Simulation summary

ωB97X-D3(BJ) predicts that gaseous CuF2⁺ (triplet, cation of: copper difluoride) (remark: a ground state's spin is unsure) has an ω_harm (mode 1 of 4, numbered by increasing wavenumber) of 112 cm-1, an ω_harm (mode 2 of 4, numbered by increasing wavenumber) of 170 cm-1, an ω_harm (mode 3 of 4, numbered by increasing wavenumber) of 349 cm-1 and an ω_harm (mode 4 of 4, numbered by increasing wavenumber) of 773 cm-1.
PBEsol gives the band of the skeletal bend at Al bonded to six O (mixed with the Hf-O stretch of O bonded to two Al and Hf; Al-O stretch of O bonded to two Al and Hf; one mode per cell) at the reacting site before the step O-H* + O-HfCl3* → (O)2HfCl2* + HCl (earlier: HfCl4 binds at O-H and loses Cl as HCl) on hydroxylated α-Al2O3(0001), with 15.3 bridging OH per nm² (1.4 nm² cell) (remark: such values missed their lab check in r2SCAN+rVV10) a harmonic frequency of 736 cm-1.